Simulation summary

DFT-PBEsol run on tetragonal BaO2 (I4/mmm), +2.4% biaxial strain in the (001) plane, other dimensions held (remark: doubtful) finished: shortest Ba–X distance (X in the first shell) = 2.636 Å